Computed values

According to DFT-LDA, wurtzite AlN co-doped with B (16.7% of cation sites) and Lu (16.7% of cation sites) (fully relaxed, single Al32B8Lu8N48 SQS) (remark: the same calculation in r2SCAN+rVV10 missed its lab check) has a basal-plane high-frequency permittivity ε∞,11, 3 ∥ c of 5.29 and an ε∞ parallel to c of 5.39.

At the r²SCAN level, wurtzite GaN co-doped with Mg (16.7% of cation sites) and Zr (16.7% of cation sites) (film orientation (0001), -2% biaxial strain, Ga32Mg8Zr8N48 simulation cell, one quasi-random structure) (remark: the same calculation in r2SCAN+rVV10 missed its lab check) shows a basal-plane high-frequency permittivity ε∞,11, 3 ∥ c of 5.66 and an ε∞ parallel to c of 5.89.

At the DFT-LDA level, wurtzite GaN:Be (18.8% of cation sites) with compensating N vacancies (6.25% of N sites) (fully relaxed, single Ga39Be9N45 SQS) (remark: the same calculation in r2SCAN+rVV10 missed its lab check) shows a basal-plane high-frequency permittivity ε∞,11, 3 ∥ c of 5.58 and an ε∞ parallel to c of 5.72.

According to DFT-LDA, wurtzite AlN co-doped with Ca (16.7% of cation sites) and Zr (16.7% of cation sites) (film orientation (0001), -1% biaxial strain, Al32Ca8Zr8N48 simulation cell, one quasi-random structure) (remark: the same calculation in r2SCAN+rVV10 missed its lab check) has a basal-plane high-frequency permittivity ε∞,11, 3 ∥ c of 5.56 and an ε∞ parallel to c of 5.74.

At the r²SCAN level, wurtzite GaN co-doped with Ca (12.5% of cation sites) and Sn (12.5% of cation sites) (fully relaxed, single Ga36Ca6Sn6N48 SQS) (remark: the same calculation in r2SCAN+rVV10 missed its lab check) shows a basal-plane high-frequency permittivity ε∞,11, 3 ∥ c of 5.88 and an ε∞ parallel to c of 6.04.

According to r²SCAN, La-doped wurtzite Al0.75Sc0.25N with La on 4.17% of cation sites (fully relaxed, single Al34Sc12La2N48 SQS) (remark: the same calculation in r2SCAN+rVV10 missed its lab check) has a basal-plane high-frequency permittivity ε∞,11, 3 ∥ c of 5.02 and an ε∞ parallel to c of 5.17.

According to r2SCAN+rVV10, In-doped wurtzite Al0.83Sc0.17N with In on 12.5% of cation sites (fully relaxed, single Al34Sc8In6N48 SQS) (remark: this method missed its lab check) has a basal-plane high-frequency permittivity ε∞,11, 3 ∥ c of 4.88 and an ε∞ parallel to c of 5.09.

At the HSE level, wurtzite AlN with Be on 4.17% of the cation sites and Zr on 4.17% of the cation sites (stress-free, one quasi-random Al44Be2Zr2N48 cell) (remark: the same calculation in r2SCAN+rVV10 missed its lab check) shows a basal-plane high-frequency permittivity ε∞,11, 3 ∥ c of 4.29 and an ε∞ parallel to c of 4.49.

According to r²SCAN, B-doped wurtzite GaN with B on 4.17% of cation sites (film orientation (0001), +1% biaxial strain, Ga46B2N48 simulation cell, one quasi-random structure) (remark: the same calculation in r2SCAN+rVV10 missed its lab check) has a basal-plane high-frequency permittivity ε∞,11, 3 ∥ c of 5.46 and an ε∞ parallel to c of 5.54.

According to DFT-LDA, Ge-doped wurtzite ZnO with Ge on 4.17% of cation sites and charge-compensating vacancies on 4.17% of cation sites (fully relaxed, single Zn44Ge2O48 SQS) (remark: the same calculation in r2SCAN+rVV10 missed its lab check) has a basal-plane high-frequency permittivity ε∞,11, 3 ∥ c of 4.90 and an ε∞ parallel to c of 4.96.

At the GGA-PBEsol level, wurtzite AlN with Er on 33.3% of the cation sites (stress-free, one quasi-random Al32Er16N48 cell) (remark: the same calculation in r2SCAN+rVV10 missed its lab check) shows a basal-plane high-frequency permittivity ε∞,11, 3 ∥ c of 5.60 and an ε∞ parallel to c of 5.76.

According to HSE, wurtzite Al0.67Sc0.33N with Mg on 2.08% of the cation sites and Ti on 2.08% of the cation sites (stress-free, one quasi-random Al30Sc16TiMgN48 cell) (remark: the same calculation in r2SCAN+rVV10 missed its lab check) has a basal-plane high-frequency permittivity ε∞,11, 3 ∥ c of 4.80 and an ε∞ parallel to c of 5.05.

At the r²SCAN level, Be-doped wurtzite Zn0.67Mg0.33O with Be on 8.33% of cation sites (fully relaxed, single Zn28Mg16Be4O48 SQS) (remark: the same calculation in r2SCAN+rVV10 missed its lab check) shows a basal-plane high-frequency permittivity ε∞,11, 3 ∥ c of 3.54 and an ε∞ parallel to c of 3.60.

At the GGA-PBEsol level, B4-type GaN with 16.7% of its cation sites occupied by Sc, columnar dopant ordering along the c axis (Ga40Sc8N48 cell at its equilibrium lattice parameters) (remark: the same calculation in r2SCAN+rVV10 missed its lab check) shows a basal-plane high-frequency permittivity ε∞,11, 3 ∥ c of 6.05 and an ε∞ parallel to c of 6.19.

At the r2SCAN+rVV10 level, Sc-doped wurtzite AlN with Sc on 33.3% of cation sites (film orientation (0001), +2% biaxial strain, Al32Sc16N48 simulation cell, one quasi-random structure) (remark: this method missed its lab check) shows a basal-plane high-frequency permittivity ε∞,11, 3 ∥ c of 5.02 and an ε∞ parallel to c of 5.30.

At the r2SCAN+rVV10 level, wurtzite AlN co-doped with Mg (16.7% of cation sites) and Ta (8.33% of cation sites) (film orientation (0001), +1% biaxial strain, Al36Mg8Ta4N48 simulation cell, one quasi-random structure) (remark: this method missed its lab check) shows a basal-plane high-frequency permittivity ε∞,11, 3 ∥ c of 4.59 and an ε∞ parallel to c of 4.84.